{"compound": "CuHgInTe3", "space_group": "Cm, no. 8", "method": "r2SCAN+rVV10", "mean Bader basin volume (Cu) [Å³]": 17.3, "mean Bader basin volume (Hg) [Å³]": 29.4, "mean Bader basin volume (In) [Å³]": 24.9, "mean Bader basin volume (Te) [Å³]": 38.9}
{"compound": "O6Sb2Sn", "space_group": "P-31m, no. 162", "method": "r²SCAN", "computed least direct gap [eV]": 2.01, "computed band gap with spin-orbit coupling [eV]": 1.60}
{"compound": "C18H10Cl8CuF4N2S2", "space_group": "P-1, no. 2", "method": "r2SCAN+rVV10", "magnetisation [T]": 0.019}
{"compound": "ClGeH3", "space_group": "Cmc2_1, no. 36", "method": "r2SCAN+rVV10", "hole mass (along c) [m_e]": 0.88, "hole mass (along a) [m_e]": 1.2, "hole mass (along b) [m_e]": 13}
{"compound": "CaRe3(OH)3S4·3H2O", "space_group": "P-3, no. 147", "method": "r2SCAN+rVV10", "shear modulus [GPa]": 17.0, "Young's modulus [GPa]": 45.0, "Poisson ratio": 0.33, "density [g/cm³]": 5.02, "hydrostatic bulk modulus [GPa]": 42.1, "universal anisotropy index": 2.3}
{"compound": "AuBS2", "space_group": "C2/c, no. 15", "method": "r2SCAN+rVV10", "electron mass (at 5° from [10−1]) [m_e]": 0.88, "electron mass (along b) [m_e]": 1.7, "electron mass (at 14° from [101]) [m_e]": 2.5}
{"compound": "IrSnZn", "space_group": "P4/nmm, no. 129", "method": "r²SCAN", "nearest neighbours (Ir–Zn) [Å]": 2.64, "nearest neighbours (Zn–Sn) [Å]": 2.68}
{"compound": "Y3Ir8In", "space_group": "R3m", "method": "r²SCAN", "electrons per atom (filled shells, Y 4d)": 2.2, "band centre from the Fermi level (filled shells, Y 4d) [eV]": -2.96, "electrons per atom (filled shells, Ir 5d)": 7.9, "band centre from the Fermi level (filled shells, Ir 5d) [eV]": -3.00, "electrons per atom (filled shells, In 5s)": 1.2, "band centre from the Fermi level (filled shells, In 5s) [eV]": -6.45}
{"compound": "BiSeTe", "space_group": "C2/m, no. 12", "method": "r2SCAN+rVV10 shifted to the HSE06 gap", "computed onset above band gap [eV]": 0.24, "onset of direct absorption at 10 per μm [eV]": 1.14, "direct absorption at 589 nm [per μm]": 20, "efficiency of an ideal solar cell 0.5 μm thick by direct absorption [%]": 13.5}
{"compound": "La5Pb3Sb", "space_group": "P6_3/mcm, no. 193", "method": "r²SCAN", "electrons per atom (filled shells, Pb 6p)": 3.0, "band centre from the Fermi level (filled shells, Pb 6p) [eV]": -1.41, "electrons per atom (filled shells, Sb 5s)": 1.4, "band centre from the Fermi level (filled shells, Sb 5s) [eV]": -8.98, "electrons per atom (filled shells, Sb 5p)": 3.4, "band centre from the Fermi level (filled shells, Sb 5p) [eV]": -2.29}
{"compound": "Y4CoRu", "space_group": "C2/c", "method": "r²SCAN", "states at the Fermi level per eV per atom of its element (Y 4d)": 0.69, "states at the Fermi level per eV per atom of its element (Co 3d)": 0.36, "states at the Fermi level per eV per atom of its element (Ru 4d)": 0.33}
{"compound": "OPb", "space_group": "Pnma, no. 62", "method": "r2SCAN+rVV10", "electron mass (along c) [m_e]": 0.22, "electron mass (along b) [m_e]": 0.35, "electron mass (along a) [m_e]": 0.48}
{"compound": "HfGeS4", "space_group": "Cmc21", "method": "r2SCAN+rVV10", "electron effective mass [m_e]": 0.68}
{"compound": "CoMnRuSn", "space_group": "F-43m, no. 216", "method": "r²SCAN", "formation energy [eV/atom]": -0.14}
{"compound": "PdSb3", "space_group": "Im-3, no. 204", "method": "r2SCAN+rVV10", "reflectance (450 nm) [%]": 53, "reflectance (550 nm) [%]": 58, "reflectance (633 nm) [%]": 60, "reflectance (650 nm) [%]": 60}
{"compound": "CuPd5Ti2", "space_group": "I4/mmm, no. 139", "method": "r²SCAN", "states at the Fermi level per eV per atom of its element (Ti 3d)": 1.72, "states at the Fermi level per eV per atom of its element (Pd 4d)": 0.16, "states at the Fermi level per eV per atom of its element (Cu 3d)": 0.11}